{"compound": "Sn4Zr3La2", "space_group": "P2_1/c", "method": "DFT-r2SCAN", "Bader partial charge averaged over La sites [e]": 1.33, "Bader partial charge averaged over Zr sites [e]": 1.17, "Bader partial charge averaged over Sn sites [e]": -1.54}
{"compound": "RhNi3La2Sb4", "space_group": "P-4m2", "method": "DFT-r2SCAN", "Bader partial charge averaged over La sites [e]": 1.55, "Bader partial charge averaged over Ni sites [e]": -0.39, "Bader partial charge averaged over Rh sites [e]": -0.82, "Bader partial charge averaged over Sb sites [e]": -0.28}
{"compound": "C10H9BrO2", "space_group": "P-1", "method": "r²SCAN+rVV10", "Bader partial charge averaged over C sites [e]": 0.13, "Bader partial charge averaged over H sites [e]": 0.14, "Bader partial charge averaged over O sites [e]": -1.22, "Bader partial charge averaged over Br sites [e]": -0.11}
{"compound": "MnMgF5", "space_group": "P2_1/c", "method": "r²SCAN+U", "Bader partial charge averaged over Mg sites [e]": 1.81, "Bader partial charge averaged over Mn sites [e]": 2.07, "Bader partial charge averaged over F sites [e]": -0.78}
{"compound": "PtMnBiO6", "space_group": "P4_2nm", "method": "DFT-r2SCAN", "Bader partial charge averaged over Bi sites [e]": 2.47, "Bader partial charge averaged over Mn sites [e]": 1.94, "Bader partial charge averaged over Pt sites [e]": 1.68, "Bader partial charge averaged over O sites [e]": -1.02}
{"compound": "RuCo2YC", "space_group": "P4/mmm", "method": "DFT-r2SCAN", "Bader partial charge averaged over Y sites [e]": 1.60, "Bader partial charge averaged over Co sites [e]": 0.00, "Bader partial charge averaged over Ru sites [e]": -0.39, "Bader partial charge averaged over C sites [e]": -1.22}
{"compound": "BiRh2RbSb", "space_group": "I4mm", "method": "r²SCAN+rVV10", "Bader partial charge averaged over Rb sites [e]": 0.74, "Bader partial charge averaged over Rh sites [e]": -0.44, "Bader partial charge averaged over Bi sites [e]": 0.06, "Bader partial charge averaged over Sb sites [e]": 0.08}
{"compound": "Ti3V2Sb(PO4)6", "space_group": "R3", "method": "r²SCAN+U", "Bader partial charge averaged over Ti sites [e]": 2.38, "Bader partial charge averaged over V sites [e]": 1.63, "Bader partial charge averaged over Sb sites [e]": 2.14, "Bader partial charge averaged over P sites [e]": 3.90, "Bader partial charge averaged over O sites [e]": -1.50}
{"compound": "In6PtGe2", "space_group": "P-62m", "method": "DFT-r2SCAN", "Bader partial charge averaged over Pt sites [e]": -1.35, "Bader partial charge averaged over In sites [e]": 0.43, "Bader partial charge averaged over Ge sites [e]": -0.62}
{"compound": "AcI2Cl", "space_group": "Cmcm", "method": "r²SCAN+rVV10", "Bader partial charge averaged over Ac sites [e]": 2.11, "Bader partial charge averaged over I sites [e]": -0.68, "Bader partial charge averaged over Cl sites [e]": -0.76}
{"compound": "GaRh6Co", "space_group": "C2/m", "method": "DFT-r2SCAN", "Bader partial charge averaged over Co sites [e]": 0.47, "Bader partial charge averaged over Rh sites [e]": -0.19, "Bader partial charge averaged over Ga sites [e]": 0.65}
{"compound": "PtAu2Sn4", "space_group": "C2/m", "method": "DFT-r2SCAN", "Bader partial charge averaged over Pt sites [e]": -1.06, "Bader partial charge averaged over Au sites [e]": -0.81, "Bader partial charge averaged over Sn sites [e]": 0.67}